Computed values

ωB97X-D3(BJ) predicts that gaseous Fe(CO)4(NH3)⁺ (doublet, cation of: amminetetracarbonyliron) has a largest C-Fe-N angle of 164 degrees.